DFT results

| formula | symmetry | theory | result |
|---|---|---|---|
| HfTiMo$_{2}$ | Fm$\bar{3}$m | DFT-r2SCAN | theoretical density 10.29 g/cm3; mean nearest-neighbour distance 2.799 Å; unit-cell parameter a 6.463 Å; mean Ti-site bond distance (CN = 8) 2.799 Å |
| In3AlP2N2 | Pmm2 | DFT-r2SCAN | theoretical density 5.134 g/cm3; mean nearest-neighbour distance 2.249 Å; unit-cell parameter a 3.730 Å; unit-cell parameter b 3.843 Å; cell parameter along the c axis 10.41 Å; mean N-site bond distance (CN = 4) 2.170 Å |
| K$_{4}$PdPtH$_{4}$ | Cmmm | DFT-r2SCAN | theoretical density 3.741 g/cm3; mean nearest-neighbour distance 2.121 Å; unit-cell parameter a 5.804 Å; unit-cell parameter b 12.17 Å; cell parameter along the c axis 5.804 Å; mean K-site bond distance (CN = 5) 2.879 Å |
| Ga3AlP4 | I-42m | DFT-r2SCAN | theoretical density 3.675 g/cm3; mean nearest-neighbour distance 2.363 Å; unit-cell parameter a 5.459 Å; cell parameter along the c axis 10.92 Å; average distance between Ga and its 4 nearest neighbours 2.363 Å |
| Pb2MnI6 | P-31m | r²SCAN+rVV10 | theoretical density 5.688 g/cm3; mean nearest-neighbour distance 3.000 Å; unit-cell parameter a 7.714 Å; cell parameter along the c axis 6.972 Å; mean Pb-site bond distance (CN = 6) 3.218 Å |
| NbWTiC$_{3}$ | Cm | DFT-r2SCAN | theoretical density 9.112 g/cm3; mean nearest-neighbour distance 2.176 Å; unit-cell parameter a 7.526 Å; unit-cell parameter b 2.985 Å; cell parameter along the c axis 6.020 Å; conventional-cell β 103.7 ° |
| LaPt3Cu2 | P6/mmm | DFT-r2SCAN | theoretical density 13.60 g/cm3; mean nearest-neighbour distance 2.664 Å; unit-cell parameter a 5.428 Å; cell parameter along the c axis 4.075 Å; mean Pt-site bond distance (CN = 8) 2.642 Å |
| MoCo$_{2}$ | Immm | DFT-PBEsol | theoretical density 10.10 g/cm3; mean nearest-neighbour distance 2.504 Å; unit-cell parameter a 2.566 Å; unit-cell parameter b 3.573 Å; cell parameter along the c axis 7.667 Å; mean Mo-site bond distance (CN = 12) 2.557 Å |